DFT results

[SCAN] Sr2RuNbO6 (space group Fm-3m): net magnetization = 0.0 Bohr magnetons per atom
[r2SCAN+SOC] AlZr2HfN (space group Cmcm): density of electronic states g(E) within roughly 0.4 eV on either side of the Fermi level = 0.520 states/eV per atom
[mTASK] Te2Se, two-dimensional (2D) nanosheet, two layers, turned 180°, Te over Te (remark: doubtful): ionization energy = 5.7 eV
[r2SCAN+D3(BJ)] 3R-tantalum diselenide: length of lattice vector a = 3.450 Å, unit-cell parameter c = 19.30 Å, mass density = 8.486 g/cm3, average distance from each atom to its closest neighbor = 2.593 Å, average distance d_avg from Se to the 3 nearest atoms = 2.593 Å; vs experiment: a = 3.428 Å (3R), density = 8.6 g/cm³ (3R)
[HSE06] zinc thiogallate (space group P-42m) (remark: doubtful: two programs disagree under PBEsol): average distance from each atom to its closest neighbor = 2.301 Å
[RPA@PBEsol] C15 Co2Nb (remark: doubtful: it includes the strain energy of another functional's geometry): formation enthalpy = -0.1 eV per atom; vs experiment: formation enthalpy = -13.7 kcal/mol (298 K)
[r2SCAN] CoRhPt4 (space group Cmmm), 1 + 1 superlattice: volume = 15 Å3/atom
[r2SCAN] SnNiN2 (space group I-42d) (remark: doubtful: a missing or small moment may come from starting with too little spin, or none): density of electronic states g(E) within roughly 0.4 eV on either side of the Fermi level = 0.681 states/eV per atom